| compound | space group | case | functional | remark | EA [eV] |
|---|---|---|---|---|---|
| LaCO | C2/m, No. 12 | (010)-oriented surface, LaCO termination above LaCO, from the bulk band edges | HSE | - | 1.24 |
| K2SmP2S7 | C2, No. 5 | (20-1)-oriented surface, S termination above SmS3, from the bulk band edges | r2SCAN+rVV10 | 4f levels left out | 3.12 |
| C8H14N2O9Sr | C2/c, No. 15 | (100)-oriented surface, half a layer of SrO termination above H, from the bulk band edges | HSE | - | -0.15 |
| AgCuIn2S4 | I-4 | (101) surface, ending in S over In, from the bulk band edges | HSE | - | 4.88 |
| Sc2TeS2 | Immm, No. 71 | (001)-oriented surface, half a layer of Te termination above Sc, from the bulk band edges | r2SCAN+rVV10 | - | 5.24 |
| Ca4Ru2O9 | P21/c, No. 14 | (10-1)-oriented surface, half a layer of O termination above Ca2O0.5 (out of Ca3O), O, 3 O, CaRu2, 3 O and O, from the bulk band edges | HSE | - | 2.57 |
| Cs2NaC6N9 | P63/m | (21-30) surface, ending in half a plane of N over C, CN (out of CN2), N, NaN0.5 (out of NaN), N, C, CN (out of CN2), Cs, 1.5 N (out of 2 N) and C, from the bulk band edges | r²SCAN | - | 1.64 |
| Ag2TeO3 (silver tellurite) | P21/c, No. 14 | (100)-oriented surface, Ag2O termination above TeO, from the bulk band edges | r²SCAN | - | 3.17 |
| Sr2CaO3 | P-3m1, No. 164 | (10-11)-oriented surface, half a layer of Sr termination above O and Sr, from the bulk band edges | HSE | - | -0.82 |
| CaPdTeO6 | P-31c, No. 163 | (10-12)-oriented surface, 2 O termination above 2 O and PdTe, from the bulk band edges | r²SCAN | - | 5.13 |
| delafossite copper scandium oxide | R-3m, No. 166 | (01-15)-oriented surface, half a layer of Cu termination above ScO2, from the bulk band edges | r²SCAN | - | 2.09 |
| K2LiAlP2 | Ibam | (010) surface, ending in K over P, from the bulk band edges | r²SCAN | The ionisation energy lies outside the usual range, so it may be wrong | -0.49 |
| TbCuS2 | P21/c, No. 14 | (010)-oriented surface, Tb termination above S, from the bulk band edges | r²SCAN | 4f levels left out | 2.14 |
| ordered CuGaTe0.5Se1.5 | C2, No. 5 | (11-1)-oriented surface, GaSe2 termination above Cu, from the bulk band edges | r²SCAN | - | 4.48 |
| Pd2OCl2 (palladium(II) oxychloride) | I41/amd, No. 141 | (112)-oriented surface, Cl termination above half a layer of Pd and PdO, from the bulk band edges | r²SCAN | - | 4.94 |
| CdIn4As4S | R3m, No. 160 | (01-120)-oriented surface, CdIn4As4S termination above CdIn4As4S, from the bulk band edges | HSE | - | 4.78 |